{"formula": "a-SiO₂ with a surface OH coverage of 4.1 per nm²", "case": "bis(ethylcyclopentadienyl)ruthenium adsorbed on a full inhibitor layer of phenol (bound by phenol + OH* → C6H5O* + H2O; 4.1 per nm²), 1.45 nm² cell", "xc": "rev-vdW-DF2//r2SCAN+rVV10", "remark": "not checked against measurements; one patch of a glass that a learned potential made; the slab has a lower form", "energy of molecular adsorption, with negative values meaning bound [eV]": -0.80}
{"formula": "bare Ru(0001)", "case": "reaction C2H5S* → C2H5* + S* at a full inhibitor layer of diethyl disulfide (bound by Et2S2 → 2 C2H5S*; 2.5 per nm²), 1.57 nm² cell", "xc": "transition-state theory on r2SCAN+rVV10", "remark": "this method missed its lab check on layers' densities and losses; the products may lie far above their lowest places; with estimated vibrations", "log10 kr (reverse reaction, kr in s⁻¹) at 250 °C": 8.3}
{"formula": "a-HfO₂ with a surface OH coverage of 6.7 per nm²", "case": "reaction O-[C6H15Si]* + HfCl4 → O-HfCl3* + [C6H15Si]Cl at a full inhibitor layer of butyl(dimethylamino)dimethylsilane (bound by SiMe2(nBu)(NMe2) + H* → SiC6H15* + C2H7N; 2.5 per nm²), 1.19 nm² cell", "xc": "r2SCAN+rVV10", "remark": "one patch of a glass that a learned potential made", "partial charge of the reacting O atom at the transition state from Bader analysis [e]": -1.39, "partial charge of the reacting Si atom at the transition state from Bader analysis [e]": 2.88, "partial charge of the reacting Hf atom at the transition state from Bader analysis [e]": 2.46, "partial charge of the reacting Cl atom at the transition state from Bader analysis [e]": -0.69}
{"formula": "clean Cu(111)", "case": "HfCl4 adsorbed on a full inhibitor layer of phenol (bound by phenol → C6H5O* + ½ H2; 4.7 per nm²), less one molecule per cell,, 1.48 nm² cell", "xc": "r2SCAN+rVV10", "remark": "the inhibitors move aside, over an unknown barrier", "d(Cl_ads–Cu_surf), shortest [angstrom]": 2.52, "d(Hf_ads–Cu_surf), shortest [angstrom]": 2.72, "Δz of the precursor's Hf from the undisturbed layer's top heavy atom, positive above it [angstrom]": -3.0, "net molecular charge in the adsorbed state (Bader partitioning) [e]": -0.14}